Calculated properties

## Mg4S2SeTe (space group P2/m)
GGA-PBEsol results
crystal density: 3.793 g/cc
mean nearest-neighbor separation: 2.672 Å

## Ba3PbF8 (space group Pm-3m)
GGA-PBE results
crystal density: 5.433 g/cc
mean nearest-neighbor separation: 2.646 Å
lattice constant a: 6.177 Å
avg. NN distance at the Ba site (8 neighbors): 2.689 Å

## Al3P2Sb (space group P3m1)
GGA-PBEsol results
crystal density: 3.163 g/cc
mean nearest-neighbor separation: 2.414 Å
lattice constant a: 4.022 Å
unit cell dimension c: 9.917 Å
avg. NN distance at the Al site (4 neighbors): 2.473 Å

## NbAg (space group Pmma)
r2SCAN meta-GGA results
crystal density: 9.604 g/cc
mean nearest-neighbor separation: 2.762 Å
lattice constant a: 4.742 Å
b-axis length: 2.762 Å
unit cell dimension c: 5.301 Å
avg. NN distance at the Nb site (12 neighbors): 2.915 Å

## Pd5PbGa (space group R3m)
GGA-PBE results
crystal density: 11.42 g/cc
mean nearest-neighbor separation: 2.652 Å
lattice constant a: 4.464 Å
unit cell dimension c: 20.44 Å
avg. NN distance at the Ga site (11 neighbors): 2.844 Å

## wurtzite InN (space group P6_3mc)
GGA-PBEsol results
crystal density: 6.901 g/cc
mean nearest-neighbor separation: 2.157 Å
lattice constant a: 3.539 Å
unit cell dimension c: 5.716 Å
avg. NN distance at the In site (4 neighbors): 2.159 Å
measured: density 6810 kg/m³ (wurtzite, 300 K), a = 3.548 Å (hexagonal, unstrained)

## Sn3SSeTe (space group P3m1)
GGA-PBEsol results
crystal density: 6.137 g/cc
mean nearest-neighbor separation: 2.955 Å
lattice constant a: 4.240 Å
unit cell dimension c: 10.34 Å
avg. NN distance at the Sn site (6 neighbors): 2.996 Å

## VNbS4 (space group I-4m2)
GGA-PBEsol results
crystal density: 4.336 g/cc
mean nearest-neighbor separation: 2.369 Å
lattice constant a: 4.734 Å
unit cell dimension c: 9.298 Å
minimum distance from V to any other atom: 2.370 Å

## MgCd2CuO4 (space group R3m)
GGA-PBEsol results
crystal density: 5.689 g/cc
mean nearest-neighbor separation: 2.016 Å
lattice constant a: 3.365 Å
unit cell dimension c: 33.64 Å
avg. NN distance at the Cu site (4 neighbors): 1.983 Å

## InAlP2 (space group P3m1)
r2SCAN meta-GGA results
crystal density: 3.682 g/cc
mean nearest-neighbor separation: 2.415 Å
lattice constant a: 4.007 Å
unit cell dimension c: 6.609 Å
avg. NN distance at the P site (4 neighbors): 2.464 Å

## Os2Se3Te (space group P3m1)
PBE+D3(BJ) results
crystal density: 9.716 g/cc
mean nearest-neighbor separation: 2.528 Å
lattice constant a: 3.507 Å
unit cell dimension c: 11.95 Å
avg. NN distance at the Os site (6 neighbors): 2.552 Å

## CoZrP2 (space group P4/nmm)
GGA-PBE results
crystal density: 6.114 g/cc
mean nearest-neighbor separation: 2.440 Å
lattice constant a: 3.596 Å
unit cell dimension c: 8.912 Å
avg. NN distance at the Co site (8 neighbors): 2.391 Å

## Mn2AgZn (space group P4/mmm)
GGA-PBEsol results
crystal density: 8.334 g/cc
mean nearest-neighbor separation: 2.644 Å
lattice constant a: 2.740 Å
unit cell dimension c: 7.512 Å
avg. NN distance at the Ag site (14 neighbors): 2.913 Å

## HfMoCAs (space group P3m1)
DFT-LDA results
crystal density: 10.79 g/cc
mean nearest-neighbor separation: 2.318 Å
lattice constant a: 3.129 Å
unit cell dimension c: 6.556 Å
avg. NN distance at the As site (6 neighbors): 2.625 Å

## ZrGe4SiN8 (space group C2/m)
GGA-PBE results
crystal density: 5.810 g/cc
mean nearest-neighbor separation: 1.936 Å
lattice constant a: 10.33 Å
b-axis length: 5.917 Å
unit cell dimension c: 5.974 Å
cell angle beta (conventional cell): 125.2 deg

## LaBiAl2O6 (space group P4_2/mcm)
GGA-PBEsol results
crystal density: 7.700 g/cc
mean nearest-neighbor separation: 2.016 Å
lattice constant a: 5.309 Å
unit cell dimension c: 7.618 Å